## gas-phase reaction Fe(CO)3(C5H5N) → Fe(CO)3 + C5H5N, py: pyridine
r²SCAN-D4//ωB97X-D3(BJ) results
remark: not checked against measurements
bond dissociation energy (BDE) at 0 K: 1.53 eV

## the gas-phase dissociation Mg(EtCp)F → MgF + EtCp
ωB97M-V//ωB97X-D3(BJ) results
remark: not checked against measurements
bond dissociation energy (BDE) at 0 K: 3.49 eV

## gas-phase dissociation WCl5(NMe3) → WCl4(NMe3) + Cl
B2GP-PLYP-D3(BJ)//ωB97X-D3(BJ) results
remark: not checked against measurements
bond dissociation energy (BDE) at 0 K: 2.63 eV

## gas-phase dissociation BCl2(NEt2) → BCl2 + NEt2
CCSD(T)//ωB97X-D3(BJ) results
remark: not checked against measurements
bond dissociation energy (BDE) at 0 K: 5.41 eV

## gas-phase dissociation AlCl3(PMe3) → AlCl2(PMe3) + Cl
CCSD(T)//ωB97X-D3(BJ) results
remark: not checked against measurements
bond dissociation energy (BDE) at 0 K: 5.30 eV